{"formula": "Sc3VRu4", "sg": "R-3m", "case": "-1.5% equibiaxial strain in (0001)", "xc": "r2SCAN", "DOS near EF (about ±0.2 eV) [states/eV per atom]": 0.511, "elastic strain energy [meV/atom]": 6.084, "half-trace of the in-plane stress tensor (compression negative) [GPa]": -4.165}
{"formula": "Ba3SiAlSn2", "sg": "Imm2", "xc": "r²SCAN+D3(BJ)-ATM+SOC", "DOS near EF (about ±0.2 eV) [states/eV per atom]": 0.484}
{"formula": "SrPdCuGe2", "sg": "I-4m2", "xc": "PBEsol", "DOS near EF (about ±0.2 eV) [states/eV per atom]": 0.471}
{"formula": "CrB-type vanadium monoboride", "xc": "r2SCAN", "DOS near EF (about ±0.2 eV) [states/eV per atom]": 0.286, "mean carrier speed at the Fermi energy [10⁵ m/s]": 4.194}